{"compound": "C20H36NiS8", "space_group": "P-1", "method": "r2SCAN+rVV10", "mean Bader charge (Ni) [e]": 0.56, "mean Bader charge (C) [e]": -0.08, "mean Bader charge (H) [e]": 0.02, "mean Bader charge (S) [e]": 0.07}
{"compound": "triclinic C₁₄H₁₄CuN₂O₆", "space_group": "P1̄, No. 2", "method": "r2SCAN+rVV10", "mean Bader charge (N) [e]": -1.32, "mean Bader charge (H) [e]": 0.16, "mean Bader charge (Cu) [e]": 1.21, "mean Bader charge (C) [e]": 0.46, "mean Bader charge (O) [e]": -1.22}
{"compound": "orthorhombic AuLa₂As", "space_group": "Cmcm, No. 63", "method": "r2SCAN+rVV10", "mean Bader charge (La) [e]": 1.57, "mean Bader charge (Au) [e]": -1.40, "mean Bader charge (As) [e]": -1.73}
{"compound": "Ag3VS4", "space_group": "C2/c", "method": "r2SCAN", "mean Bader charge (Ag) [e]": 0.47, "mean Bader charge (V) [e]": 1.59, "mean Bader charge (S) [e]": -0.75}